First-principles data

monoclinic O2Zr (P21/c), As atom occupying a Zr lattice site, net spin 1 μB at charge -2 and 0 μB at charge -3; DFT-HSE06 (remark: one charge is never the lowest (negative U); the same atoms are lower as another defect); charge-state transition level (3−/2−) referenced to the VBM: 4.86 eV; charge-state transition level (3−/2−) under the CBM: 0.43 eV
bixbyite In2O3, complex formed by a Ga atom occupying an In lattice site and a Ga atom occupying an In lattice site, charge +1, spin 1/2, on the In site with 6 O at a mean 2.18 Å and the In site with 6 O at a mean 2.19 Å, about C1 symmetry, nucleus: In with 6 O at 2.09 to 2.32 Å, 4.85 Å from the atom with the most spin; r²SCAN on HSE06 geometries (remark: the isotropic part lacks core polarization); indium-115 isotropic HFC constant: -40.1 MHz; ¹¹⁵In dipolar hyperfine coupling T (A∥ = A_iso + 2T): 1.40 MHz
a shorted capacitor of polar (Pca21) Hf0.5Zr0.5O2 (001) between Ta-ended TaN(111) electrodes, 8 cation planes thick, ordered alloy, rock-salt TaN strained to fit the film, abrupt single-domain model, polarization counted from cubic fluorite, with 1/2 F added for each outermost cation at its top interface, polarized toward the top interface; PBEsol on r²SCAN+rVV10 geometries (remark: not checked against measurements; an electrode reconstructed; an electrode reconstructed in the reference capacitor); change in conduction band offset at the top electrode relative to the stoichiometric interface: -0.87 eV
α-quartz SiO2(0001) with 9.7 geminal silanols per nm², after 9.7 exchanges per nm² of OH for Cl, one impact of a neutral 25 eV Ar atom, incident along the normal, on a line that passes 1.93 Å from Cl 0.7 Å above the top and 0.54 Å from O 1.4 Å below the top, slab at 0 K, depths below the host's highest atom, negative above it; r²SCAN molecular dynamics (remark: the total energy wasn't well conserved; one trajectory, not a mean); rise in potential energy 39.6 fs into the simulation: 10.77 eV; rise in potential energy 116.7 fs into the simulation: 12.66 eV; rise in potential energy 228.9 fs into the simulation: 10.41 eV; rise in potential energy 354.8 fs into the simulation: 9.36 eV; rise in potential energy 518.5 fs into the simulation: 6.27 eV
γ-polytype InSe (R3m) where As occupies 6.25% of the Se sites, dopant density 1.1 × 10²¹ cm⁻³, bulk layered crystal, periodic array of neutral dopants, site beside 3 In (in its layer's lower half, along z), at the undoped r2SCAN+rVV10 lattice, site symmetry 3m, no spin-orbit coupling; r²SCAN on r²SCAN+rVV10 geometries (remark: the same calculation in HSE06 missed its lab check; another form is close in energy, and other methods may prefer it); calculated ΔE_g on doping (host-like band edges): -0.132 eV
SiCl4* → SiCl3* + Cl* step on IrSi(011) with Si termination, axes b < a < c, and 19.1 Ir per nm² preadsorbed, 1.57 nm² cell; rev-vdW-DF2 (remark: this method missed its lab check on clean surfaces' barriers; it binds differently on the clean surface); E_TS(covered) − E_TS(clean), both relative to the gas phase: -0.77 eV
Ho-doped monoclinic Hf0.5Zr0.5O2 (P21/c) with Ho on 18.8% of cation sites and charge-compensating vacancies on 4.69% of O sites, stress-free, one quasi-random Hf13Zr13Ho6O61 cell; r²SCAN+rVV10 (remark: not checked against measurements; the polar phase is strongly distorted; a more distorted form of the stress-free polar phase is lower); energy relative to the polar orthorhombic Pca2_1 phase: -5.5 meV per formula unit
H3PO4-mediated Si–O bond scission in the SiO2 model cluster Si(OH)3-OSi(OH)3 in water, 6 further explicit waters, etchant at 1 mol/L, associative path; r²SCAN-D4/SMD//B3LYP-D4 (remark: this method missed its lab check); effective activation Gibbs energy at 25 °C (maximum rise above the lowest preceding minimum, reactants included): 62.8 kJ/mol; log₁₀(k_TST/s⁻¹) per bond (25 °C, [etchant] = 1 M): 1.8
a single Sb adatom on Pd(111); r²SCAN+rVV10 (remark: this method missed its lab check on barriers; the slab's magnetism may be an artefact); lowest hopping diffusion barrier: 0.138 eV
the gas-phase oxidative addition Rh(C2H4)Cp + HF → RhH(C2H4)CpF; ωB97X-D3(BJ); net charge on the Rh atom in reactant 1 by Hirshfeld partitioning: 0.31 e; length of the fluorine–hydrogen bond that reacts in the second reactant: 0.93 Å; MBO(F–H) for the reacting bond in the second reactant: 0.97; net atomic charge of F in the second reactant from Hirshfeld analysis: -0.22 e
amorphous InZnO_x (In/Zn = 5/1), In atom (neighbours O at 2.02, 2.19, 2.28, 2.30 and 2.64 Å; H at 1.83 Å; nearest metal In at 3.17 Å; 1.83 Å from the defect) at interstitial H (charge -1; as H on metal; nearest metals In at 1.8 Å, In at 2.3 Å, In at 2.4 Å, In at 3.6 Å and In at 3.7 Å); r²SCAN ΔSCF (remark: not checked against measurements; a learned potential made the glass; usually not the lowest form at this charge; includes a lasting rearrangement of the glass; without the cell's charged background, about 0.2 eV higher per unit of positive charge); In 3d core-level shift (CLS) from the mean In binding energy in the pristine film: 0.30 eV
aqueous conversion of [Y(C2HO4)(H2O)6]²⁺ (square antiprismatic, singlet, ligand bound by 2 carboxyl O, protonated at carboxyl O) to [Y(C2HO4)(H2O)7]²⁺ (dodecahedral, singlet, ligand bound by 1 carboxyl O, protonated at carboxyl O), balanced by liquid water; ligand, in any protonation state: oxalate; ωB97M-V/SMD//B3LYP-D4 with no outer waters (remark: not checked against measurements); standard Gibbs free energy change at 25 °C: 20.7 kJ/mol
atomic H coadsorbed with acetylacetonate on Rh(211) (acac preadsorbed at 1.7 per nm²), 1.78 nm² cell, acac: acetylacetonate; RPBE//rev-vdW-DF2 (remark: the same calculation in rev-vdW-DF2 missed its lab check on clean surfaces); formation energy with H2(g) as the reference state: -0.43 eV
[WO2(C6H4NO2)(OH)2]⁻(aq), distorted octahedral, singlet, ligand bound by 1 carboxyl O and 1 ring N; ligand, in any protonation state: picolinate; B3LYP-D4/C-PCM with no outer waters; d(O–H) of the most positively charged hydrogen: 0.968 Å; ZPE correction: 329.3 kJ/mol; tungsten coordination number (CN): 6
amorphous multicomponent oxide with In, Ga and Zn cations in a mole ratio of 5:1:6, O atom (of those within 4 Å) whose 1s level changes most at an O vacancy (charge 0); r²SCAN with half a core hole (remark: such values missed their lab check; a learned potential made the glass; some sites may ionize in a larger cell; some sites include a lasting rearrangement of the glass); center of gravity of the O K-edge absorption from 528 to 548 eV (mean of the 3 sites coordinated to 2 In, 1 Ga and 1 Zn, with 1 eV broadening, energy scale calibrated to the measured ZnO peak): 538.41 eV; centroid of the O K-edge X-ray absorption spectrum from 528 to 548 eV, broadened by 1 eV, aligned to the experimental peak of ZnO and averaged over the 5 O sites coordinated by 1 In and 3 Zn: 538.47 eV; mean shift of the O K-edge absorption onset relative to the same atom in the defect-free structure (26 sites): -0.24 eV; change in onset energy of an atom's O K-edge absorption on introducing the defect, lowest of 26 sites: -0.73 eV; O K-edge XANES onset shift vs. the same atom without the defect (max of 26 sites): 0.53 eV; 1σ width of the distribution of O K-edge absorption onset shifts over 26 sites: 0.32 eV
amorphous GaZnO_x (Ga/Zn = 5/1), Ga atom (bonded to 4 O; 2.93 Å from the defect) at an O vacancy holding one H (charge +1; as H on metal; the missing O was bonded to 2 Ga and 1 Zn; nearest metals Ga at 1.8 Å, Ga at 2.2 Å, Zn at 2.4 Å, Ga at 2.9 Å and Ga at 3.1 Å); DFT-r2SCAN (remark: not checked against measurements; a learned potential made the glass; without the cell's charged background, about 0.2 eV higher per unit of positive charge; with the core hole its sign may differ); initial-state Ga 1s core-level shift (CLS) from the mean Ga binding energy in the defect-free film: 0.04 eV; initial-state chemical shift of the Ga 1s XPS binding energy from the same atom's defect-free value: 0.00 eV